DFT results

Crystal, Case, Method, Remark, C_Q(⁶⁷Zn) [MHz]
a-InGaZnO4 (cooling rate 270 K/ps), "Zn atom (bonded to 5 O; 2.66 Å from the defect) at interstitial H (charge +1; as a hydroxyl; nearest metals In at 2.5 Å, Zn at 2.5 Å, Zn at 2.7 Å, Zn at 2.7 Å and In at 2.7 Å)", HSE06 on r²SCAN geometries, "such values missed their lab check; a learned potential made the glass; the sign means little, as η is near 1", -9.0